Relaxed structures from a DFT study of N2 adsorbed on Ge(100)-(2×1), with one OH and one H on each dimer, and every OH on the same side of the row

They can include metastable forms and reference structures, such as a clean host or a free molecule. Learned potentials proposed many of the starting structures, and made any amorphous part.

A slab (Ge56H24N2O4), relaxed in r2SCAN+rVV10 with the first 32 atoms held:
86
Lattice="11.3135 0 0 0 11.3135 0 0 0 28" pbc="T T F"
H 3.679 0.85 5.012
H 9.329 0.845 5
H 4.81 1.982 5.005
H 10.466 1.981 5.005
H 0.845 3.673 5
H 6.507 3.678 5.011
H 1.98 4.81 5.005
H 7.639 4.811 5.005
H 3.673 6.502 5
H 9.335 6.507 5.012
H 4.809 7.638 5.005
H 10.467 7.639 5.005
H 0.85 9.335 5.012
H 6.502 9.33 5
H 1.982 10.467 5.005
H 7.637 10.466 5.005
Ge 2.828 0 5.94
Ge 8.485 0 5.94
Ge 0 2.828 5.94
Ge 5.657 2.828 5.94
Ge 2.828 5.657 5.94
Ge 8.485 5.657 5.94
Ge 0 8.485 5.94
Ge 5.657 8.485 5.94
Ge 1.414 1.414 7.354
Ge 7.071 1.414 7.354
Ge 4.243 4.243 7.354
Ge 9.899 4.243 7.354
Ge 1.414 7.071 7.354
Ge 7.071 7.071 7.354
Ge 4.243 9.899 7.354
Ge 9.899 9.899 7.354
Ge 11.29 0.019 8.761
Ge 8.498 2.803 8.76
Ge 2.809 2.851 8.761
Ge 0.027 5.641 8.759
Ge 5.634 5.676 8.761
Ge 2.843 8.459 8.759
Ge 8.465 8.508 8.76
Ge 5.682 11.3 8.76
Ge 4.255 1.428 10.094
Ge 7.06 4.233 10.095
Ge 9.913 7.083 10.089
Ge 1.405 9.889 10.09
Ge 9.89 1.407 10.249
Ge 4.232 7.061 10.25
Ge 7.074 9.905 10.248
Ge 1.419 4.247 10.25
Ge 8.517 5.632 11.424
Ge 2.858 11.286 11.424
Ge 5.644 2.844 11.5
Ge 11.304 8.497 11.49
Ge 8.48 0 11.725
Ge 11.309 2.828 11.683
Ge 2.826 5.654 11.73
Ge 5.652 8.485 11.681
Ge 1.503 1.329 12.922
Ge 7.161 6.989 12.919
Ge 6.991 1.487 13.028
Ge 9.837 4.308 13.007
Ge 1.333 7.144 13.024
Ge 4.179 9.962 13.005
Ge 4.299 4.182 13.086
Ge 9.954 9.836 13.066
Ge 6.248 5.162 14.238
Ge 0.582 10.809 14.229
Ge 5.137 0.501 14.279
Ge 3.329 2.251 14.258
Ge 7.982 3.342 14.275
Ge 10.793 6.164 14.279
Ge 8.988 7.916 14.251
Ge 2.323 8.997 14.273
H 5.497 0.116 15.722
H 8.354 2.996 15.726
H 11.152 5.789 15.725
H 2.687 8.653 15.726
O 0.342 0.233 15.863
O 2.767 2.635 15.921
O 6.037 5.922 15.861
O 8.448 8.341 15.908
H 2.036 2.046 16.156
H 7.738 7.743 16.18
H 5.731 5.285 16.516
H 11.227 10.947 16.483
N 5.473 3.223 17.472
N 5.33 2.282 18.008

A slab (Ge56H24N2O4), relaxed in r2SCAN+rVV10 with the first 32 atoms held:
86
Lattice="11.3135 0 0 0 11.3135 0 0 0 28" pbc="T T F"
H 3.679 0.85 5.012
H 9.329 0.845 5
H 4.81 1.982 5.005
H 10.466 1.981 5.005
H 0.845 3.673 5
H 6.507 3.678 5.011
H 1.98 4.81 5.005
H 7.639 4.811 5.005
H 3.673 6.502 5
H 9.335 6.507 5.012
H 4.809 7.638 5.005
H 10.467 7.639 5.005
H 0.85 9.335 5.012
H 6.502 9.33 5
H 1.982 10.467 5.005
H 7.637 10.466 5.005
Ge 2.828 0 5.94
Ge 8.485 0 5.94
Ge 0 2.828 5.94
Ge 5.657 2.828 5.94
Ge 2.828 5.657 5.94
Ge 8.485 5.657 5.94
Ge 0 8.485 5.94
Ge 5.657 8.485 5.94
Ge 1.414 1.414 7.354
Ge 7.071 1.414 7.354
Ge 4.243 4.243 7.354
Ge 9.899 4.243 7.354
Ge 1.414 7.071 7.354
Ge 7.071 7.071 7.354
Ge 4.243 9.899 7.354
Ge 9.899 9.899 7.354
Ge 11.291 0.019 8.76
Ge 8.498 2.804 8.76
Ge 2.809 2.852 8.76
Ge 0.027 5.642 8.76
Ge 5.634 5.676 8.761
Ge 2.843 8.458 8.76
Ge 8.466 8.507 8.76
Ge 5.682 11.3 8.76
Ge 4.256 1.43 10.092
Ge 7.06 4.234 10.095
Ge 9.912 7.084 10.091
Ge 1.406 9.89 10.09
Ge 9.891 1.408 10.247
Ge 7.074 9.903 10.247
Ge 1.422 4.251 10.251
Ge 4.231 7.06 10.252
Ge 8.513 5.635 11.426
Ge 2.858 11.29 11.422
Ge 5.643 2.846 11.5
Ge 11.307 8.496 11.492
Ge 8.482 -0.001 11.719
Ge 11.312 2.83 11.68
Ge 2.828 5.654 11.738
Ge 5.651 8.482 11.682
Ge 1.505 1.333 12.92
Ge 7.159 6.99 12.928
Ge 6.992 1.483 13.019
Ge 9.841 4.31 13.002
Ge 1.335 7.145 13.032
Ge 4.18 9.965 13.002
Ge 4.301 4.179 13.093
Ge 9.956 9.839 13.064
Ge 6.261 5.148 14.24
Ge 0.582 10.815 14.225
Ge 5.142 0.5 14.277
Ge 3.333 2.244 14.26
Ge 7.992 3.331 14.266
Ge 10.787 6.168 14.279
Ge 8.989 7.923 14.251
Ge 2.322 9.006 14.269
H 5.502 0.121 15.721
H 8.357 2.991 15.72
H 11.128 5.789 15.728
H 2.688 8.686 15.726
O 0.354 0.235 15.863
O 2.781 2.61 15.929
O 6.083 5.88 15.887
O 8.465 8.356 15.911
N 2.826 5.678 16.01
H 2.073 1.997 16.174
H 7.763 7.753 16.194
H 5.797 5.241 16.548
H 11.236 10.951 16.482
N 2.931 5.69 17.097

A slab (Ge56H24N2O4), relaxed in r2SCAN+rVV10 with the first 32 atoms held:
86
Lattice="11.3135 0 0 0 11.3135 0 0 0 28" pbc="T T F"
H 3.679 0.85 5.012
H 9.329 0.845 5
H 4.81 1.982 5.005
H 10.466 1.981 5.005
H 0.845 3.673 5
H 6.507 3.678 5.011
H 1.98 4.81 5.005
H 7.639 4.811 5.005
H 3.673 6.502 5
H 9.335 6.507 5.012
H 4.809 7.638 5.005
H 10.467 7.639 5.005
H 0.85 9.335 5.012
H 6.502 9.33 5
H 1.982 10.467 5.005
H 7.637 10.466 5.005
Ge 2.828 0 5.94
Ge 8.485 0 5.94
Ge 0 2.828 5.94
Ge 5.657 2.828 5.94
Ge 2.828 5.657 5.94
Ge 8.485 5.657 5.94
Ge 0 8.485 5.94
Ge 5.657 8.485 5.94
Ge 1.414 1.414 7.354
Ge 7.071 1.414 7.354
Ge 4.243 4.243 7.354
Ge 9.899 4.243 7.354
Ge 1.414 7.071 7.354
Ge 7.071 7.071 7.354
Ge 4.243 9.899 7.354
Ge 9.899 9.899 7.354
Ge 11.29 0.02 8.76
Ge 8.498 2.804 8.761
Ge 2.809 2.851 8.76
Ge 0.027 5.642 8.759
Ge 5.635 5.676 8.761
Ge 2.843 8.459 8.759
Ge 8.465 8.508 8.76
Ge 5.682 11.3 8.76
Ge 4.255 1.429 10.094
Ge 7.061 4.234 10.095
Ge 9.912 7.083 10.089
Ge 1.406 9.891 10.09
Ge 9.89 1.408 10.249
Ge 1.42 4.248 10.25
Ge 4.233 7.062 10.25
Ge 7.074 9.905 10.248
Ge 8.515 5.634 11.426
Ge 2.857 11.289 11.424
Ge 5.644 2.845 11.5
Ge 11.305 8.498 11.489
Ge 8.481 0.001 11.724
Ge 11.31 2.829 11.683
Ge 2.827 5.654 11.73
Ge 5.652 8.485 11.682
Ge 1.504 1.331 12.925
Ge 7.162 6.991 12.924
Ge 6.992 1.488 13.026
Ge 9.838 4.31 13.006
Ge 1.335 7.145 13.023
Ge 4.179 9.964 13.004
Ge 4.301 4.183 13.088
Ge 9.956 9.837 13.065
Ge 6.251 5.162 14.242
Ge 0.583 10.809 14.229
Ge 5.137 0.503 14.279
Ge 3.33 2.254 14.26
Ge 7.984 3.341 14.274
Ge 10.794 6.165 14.279
Ge 8.991 7.919 14.252
Ge 2.324 8.997 14.272
H 5.497 0.114 15.72
H 8.36 2.995 15.724
H 11.153 5.789 15.725
H 2.691 8.653 15.724
O 0.342 0.23 15.865
O 2.773 2.644 15.923
O 6.043 5.912 15.87
O 8.46 8.351 15.911
H 2.046 2.054 16.165
H 7.755 7.751 16.19
H 5.741 5.266 16.519
H 11.213 10.947 16.478
N 5.508 3.177 17.438
N 5.434 2.235 17.985

A slab (Ge56H24N2O4), relaxed in r2SCAN+rVV10 with the first 32 atoms held:
86
Lattice="11.3135 0 0 0 11.3135 0 0 0 28" pbc="T T F"
H 3.679 0.85 5.012
H 9.329 0.845 5
H 4.81 1.982 5.005
H 10.466 1.981 5.005
H 0.845 3.673 5
H 6.507 3.678 5.011
H 1.98 4.81 5.005
H 7.639 4.811 5.005
H 3.673 6.502 5
H 9.335 6.507 5.012
H 4.809 7.638 5.005
H 10.467 7.639 5.005
H 0.85 9.335 5.012
H 6.502 9.33 5
H 1.982 10.467 5.005
H 7.637 10.466 5.005
Ge 2.828 0 5.94
Ge 8.485 0 5.94
Ge 0 2.828 5.94
Ge 5.657 2.828 5.94
Ge 2.828 5.657 5.94
Ge 8.485 5.657 5.94
Ge 0 8.485 5.94
Ge 5.657 8.485 5.94
Ge 1.414 1.414 7.354
Ge 7.071 1.414 7.354
Ge 4.243 4.243 7.354
Ge 9.899 4.243 7.354
Ge 1.414 7.071 7.354
Ge 7.071 7.071 7.354
Ge 4.243 9.899 7.354
Ge 9.899 9.899 7.354
Ge 11.294 0.023 8.761
Ge 2.806 2.848 8.761
Ge 8.512 2.813 8.76
Ge 0.015 5.63 8.76
Ge 5.638 5.679 8.76
Ge 2.853 8.471 8.76
Ge 8.463 8.504 8.76
Ge 5.67 11.29 8.76
Ge 4.231 1.406 10.095
Ge 7.084 4.255 10.091
Ge 9.892 7.062 10.09
Ge 1.427 9.915 10.092
Ge 4.245 7.074 10.247
Ge 7.063 9.894 10.247
Ge 9.908 1.422 10.251
Ge 1.403 4.231 10.252
Ge 5.684 2.807 11.427
Ge 0.029 8.462 11.424
Ge 2.814 0.018 11.499
Ge 8.48 5.667 11.49
Ge 8.484 0.002 11.68
Ge 0 2.825 11.738
Ge 2.822 5.653 11.683
Ge 5.653 8.484 11.717
Ge 4.33 4.161 12.932
Ge 9.989 9.819 12.923
Ge 7.013 1.482 13.002
Ge 9.82 4.317 13.032
Ge 1.35 7.136 13.003
Ge 4.164 9.967 13.018
Ge 1.474 1.351 13.094
Ge 7.127 7.009 13.058
Ge 3.436 2.316 14.242
Ge 6.163 5.095 14.25
Ge 9.062 7.986 14.224
Ge 5.166 0.499 14.264
Ge 7.959 3.339 14.279
Ge 10.804 6.179 14.27
Ge 2.314 8.984 14.277
Ge 0.506 10.729 14.261
H 5.532 0.157 15.718
H 8.3 2.962 15.728
H 11.169 5.859 15.728
H 2.675 8.605 15.721
O 3.264 3.04 15.893
O 5.648 5.54 15.911
O 8.821 8.714 15.862
O 11.273 11.101 15.931
N 0.013 2.859 16.003
H 4.961 4.928 16.21
H 10.567 10.489 16.182
H 8.367 8.12 16.469
H 2.987 2.396 16.553
N 0.137 2.856 17.088
